Computed values

With PBEsol, we obtain for Ba2PbSrO4 in P4/mmm (remark: doubtful: the cell and its end members may not have kept one structure) an E_mix (ref. Ba₃SrO₄ and Pb₃SrO₄, both Pm3̄m) of -17.17 meV/atom.